First-principles data

hybrid DFT (HSE06) gives NiRu2Lu3 [P4/mmm] a calculated band gap of 0.00 eV.
DFT-PBEsol gives a film, in (110) orientation, of Pt4Ta3 (about 7 Å thick, with Mo for the outermost Ta) a mean distance to the nearest neighbour of 2.625 Å, a height between the outermost atoms of 4.634 Å and a distance from a replaced site to the nearest atom of the rest of the film of 2.575 Å.
DFT-PBEsol gives GdSr2O4 [Pbam] a density of states within about 0.4 eV of the Fermi level of 0.421 states/eV per atom, a spin polarisation near the Fermi level of 93.73 % and a largest spin moment on one atom of 6.609 μB.
DFT-PBEsol gives Rh3Cu4 [I4/mmm] a density of states within about 0.4 eV of the Fermi level of 0.996 states/eV per atom, a shear modulus (Hill average) of 80.77 GPa, a Young's modulus (Hill average) of 214.8 GPa, an elastic constant C11 of 313.4 GPa, an elastic constant C12 of 153.0 GPa and an elastic constant C13 of 186.8 GPa.
HSE12s gives the (100) Zn2Cd3Se2Te3 surface [Imm2] (8.7 Å film) a calculated band gap of 2.16 eV.
DFT (r2SCAN) gives the (010) surface of YSc2Hf3N6 [C2/m] (4.8 Å film) a mean distance to the nearest neighbour of 2.203 Å, a distance between the film's outermost nuclei of 3.101 Å and a shortest distance between two atoms of 2.168 Å.
MACE-MPA-0 (machine-learned potential) predicts that Pt6Rh2CoSc3 [C2/m] has a formation energy of -0.87 eV per atom.
DFT-PBEsol gives a film, in (110) orientation, of InFeTi2 (about 8 Å thick (on the ordered crystal's own axes), with Cd for the outermost In) a work function of 4.23 eV.
DFT (r2SCAN) predicts that aluminum incorporated on the nickel sublattice (site 2 of 2) in Ni3CoSc4 [P4/mmm] (1 in 12) has a density of states within about 0.4 eV of the Fermi level of 0.590 states/eV per atom, a spin polarisation near the Fermi level of 5.04 % and a largest spin moment on one atom of 1.349 μB.
vdW-DF3-opt1 predicts that Al2NiFe [P4/mmm] has a density of states within about 0.4 eV of the Fermi level of 0.630 states/eV per atom.
EAM (force field) predicts that Pt3Ag2 [R-3m] has a shear modulus (Hill average) of 53.45 GPa, a Young's modulus (Hill average) of 146.6 GPa, an elastic constant C11 of 331.7 GPa, an elastic constant C12 of 186.7 GPa, an elastic constant C13 of 138.0 GPa and an elastic constant C33 of 201.2 GPa.
r2SCAN+D3(BJ) predicts that a 2D slab of SiSbTe3 [R-3] (1 layer) has an ionization potential of 5.11 eV.
hybrid DFT (HSE06) predicts that the (010) SnSrS2 surface [P21/m] (6.2 Å film) has a calculated smallest direct gap of 1.248 eV.
mBEEF gives VP4 [C2/c] a density of states within about 0.4 eV of the Fermi level of 0.452 states/eV per atom.
DFT (r2SCAN) predicts that silicon incorporated on the aluminum sublattice (site 3 of 4) in Al8YCa3 [P3m1] (1 in 24) has a substitution energy of 0.04 eV.
DFT (r2SCAN) gives sodium incorporated on the titanium sublattice in alpha-AuTi (5% Na) a density of states within about 0.4 eV of the Fermi level of 0.642 states/eV per atom.
hybrid DFT (HSE06) predicts that lutetium incorporated on the scandium sublattice in Co8Zr3Sc [R3m] (1 in 4) has a substitution energy of 0.46 eV.
DFT-PBEsol predicts that the (001) AuTa8 surface [I4/mmm] (6.8 Å film) has a work function of 4.15 eV.
DFT (r2SCAN) gives BaCuSn2 [Cmcm] a lattice constant a of 4.817 Å, a lattice constant b of 19.54 Å, a lattice constant c of 4.653 Å, a density of 6.648 g/cm³, a mean distance to the nearest neighbour of 2.901 Å and a shortest distance between two atoms of 2.657 Å.
PET-OMat-S+D3(BJ) (machine-learned potential) gives a 2D slab of MoWS3Te [Pm] (2 layers) a cleavage energy of 0.53 J/m².
DFT-PBEsol gives the (11-20) Ca2NBr surface [R-3m] (5.5 Å film) a surface energy of 0.96 J/m².
DFT (r2SCAN) gives the (001) surface of CoSe2 [C2/m] (8.0 Å film) a density of states within about 0.2 eV of the Fermi level of 0.373 states/eV per atom.
hybrid DFT (HSE06) gives the (010) Bi4Ga4CdS surface [R3m] (4.4 Å film) a calculated smallest direct gap of 1.777 eV.
DFT (r2SCAN) predicts that Ir substituting for Si in HfSiO4 [I41/amd] (1 in 8) has a net spin moment of the cell of 1 μB and a largest spin moment on one atom of 0.461 μB.
HSE12s predicts that Ti2Ge [I4/mmm] has a density of states within about 0.4 eV of the Fermi level of 0.793 states/eV per atom.
DFT (r2SCAN) gives the (100) perovskite InBiO3 surface [Pna21] (11.9 Å film) an electron affinity of 3.37 eV.
DFT (r2SCAN) predicts that the (11-20) Zn2CdSe3 surface [P3m1] (4.1 Å film) has a mean distance to the nearest neighbour of 2.411 Å, a distance between the film's outermost nuclei of 2.773 Å and a shortest distance between two atoms of 2.369 Å.
DFT-PBEsol predicts that gallium incorporated on the germanium sublattice (site 2 of 4) in V5Ta5Ge6 [Amm2] (1 in 12) has a density of states within about 0.4 eV of the Fermi level of 0.683 states/eV per atom.
DFT (r2SCAN) gives Pd7ZnSb2As2 [I4/mmm] (remark: doubtful: it includes the strain energy of another functional's geometry) a formation energy of -0.35 eV per atom.
PET-MAD-S 1.6 (machine-learned potential) predicts that BiTlLiCs [R3m] has a volume of 37.3 Å³ per atom.
HISS predicts that the (100) surface of CaTiN2 [Pmmn] (3.6 Å film) has an electron affinity of 1.29 eV.
GW (G0W0 from r2SCAN) gives a 2D slab of SbS2 [C2/m] (2 layers) a calculated band gap of 2.33 eV.